Computed values

crystal	symmetry	method	crystal density [g cm⁻³]	ΔE vs. competing phases [meV per atom]	crystal binding energy relative to isolated atoms [eV/atom]	N(EF) [per eV per atom]	expt.
tetragonal NiRhAs	P4/nmm, No. 129	r²SCAN	10.01	-40	4.75	0.14	density 10.19 g/cm³ (zaccariniite, Cu2Sb type, calculated from X-ray cell)